Computed values

compound & functional & remark & energy barrier for the surface reaction from the adsorbed initial state [eV] \\
\hline
the reaction CH2C* → CHC* + H* on Ru(10-15) & r2SCAN+rVV10//rev-vdW-DF2 & the same calculation in rev-vdW-DF2 missed its lab check & 0.26 \\